First-principles data

| formula | case | method | remark | result |
|---|---|---|---|---|
| amorphous 1:3:2 indium-gallium-zinc oxide | O atom (bonded to 2 Ga and 1 Zn; to 1 In and 2 Ga without the defect; 3.53 Å from the defect) at interstitial H (charge -1; as a hydroxyl; nearest metals Ga at 2.4 Å, Zn at 2.6 Å, In at 3.0 Å, Ga at 3.1 Å and Zn at 3.3 Å) | r²SCAN | not checked against measurements; a learned potential made the glass; metals trap two of the electrons, and in HSE06 such forms are almost never as stable as charge +1; includes a lasting rearrangement of the glass; without the cell's charged background, about 0.2 eV higher per unit of positive charge; with the core hole its sign may differ | initial-state O 1s binding-energy shift (relative to its element's mean in the defect-free film) -0.35 eV; initial-state O 1s binding-energy shift (relative to the same atom without the defect) -0.31 eV |
| amorphous 4:2:3 indium-gallium-zinc oxide | In atom (bonded to 6 O; 3.63 Å from the defect) at an O vacancy (charge +2; the missing O was bonded to 2 In, 1 Ga and 1 Zn; nearest metals Ga at 2.0 Å, In at 2.1 Å, In at 2.5 Å, Zn at 2.6 Å and Zn at 3.2 Å) | r²SCAN | such values missed their lab check, which had only other elements; a learned potential made the glass | quadrupole coupling C_Q of ¹¹⁵In 161 MHz; field-gradient asymmetry η 0.45 |